Simulation summary

1. tetragonal RuCuAl₂ (P4/mmm, no. 123), (110) surface plane, 6.4 Å thick: BLYP electron work function 4.16 eV
2. FeB-type titanium monosilicide, (100) surface plane, 9.7 Å thick: DFT (PBEsol) electron work function 3.01 eV
3. tetragonal ScTaFeCo (P4mm, no. 99), (110) surface plane, 8.7 Å thick: DFT (LDA) electron work function 4.34 eV
4. Ti2Ni2In (P42/mnm), (100) surface, 13.7 Å film: DFT (PBEsol) electron work function 3.87 eV